Calculated properties

Formula & Case & Theory & Remark & Isotropic part of the ¹³⁹La hyperfine tensor [MHz] & b(¹³⁹La) (A∥ = a_iso + 2b) [MHz] \\
\hline
A-La2O3 & complex formed by a Hf atom occupying a La lattice site and the O vacancy, charge -2, spin 3/2, on the O site with 4 La at a mean 2.39 Å, about C3v symmetry, nucleus: La with 6 O at 2.39 to 2.97 Å, with the most spin, mean of 3 alike & r2SCAN on HSE06 geometries & hardly checked against measurements for such a metal; the ground state is unsure; the orbital term is left out, and may be large; the isotropic part lacks core polarization & 81.1 & 5.93 \\